Calculated properties

According to transition-state theory on r2SCAN+rVV10 (no better than guessing on published processes), the initial uptake of tricarbonyl(trimethylenemethane)ruthenium with no inhibitor on bare (110) face of NiAl vs. amorphous SiO2 with 4.1 OH per nm² (precursor gas at 10 Pa) (remark: this method missed its lab check on sticking probabilities; first steps on ideal surfaces, not a film's selectivity; one patch of a glass that a learned potential made; the limits are for a further step that takes 1 s or no time; the reference surface relaxed to a lower form; the slab has a lower form; this approach missed its lab check on selectivity; uptake on NiAl(110) may be too high) has a lower limit of log10 of the uptake rate on NiAl(110) over that on SiO2 (250 °C) of 7.3, a lower limit of log10 of the uptake rate on NiAl(110) over that on SiO2 (350 °C) of 7.0, a upper limit of log10 of the uptake rate on NiAl(110) over that on SiO2 (250 °C) of 8.8 and a upper limit of log10 of the uptake rate on NiAl(110) over that on SiO2 (350 °C) of 10.3.